DFT results

| crystal | symmetry | case | method | ionization energy [eV] | observed |
|---|---|---|---|---|---|
| MnSb2F12 | P-1, #2 | 2D sheet, 1 monolayer | LAK | 8.53 | - |
| α-cristobalite SiO2 | P41212, #92 | (001) face, t_film = 7.1 Å | HSE06@PBE | 9.50 | SiO2 (amorphous): ionisation energy = 9.4 eV |
| LaYO3 | P3m1 | (11-20) surface, 5.7 Å film | PBE | 3.83 | - |
| Al2AsN | Cm | (010) surface, 3.6 Å film | LDA | 5.64 | - |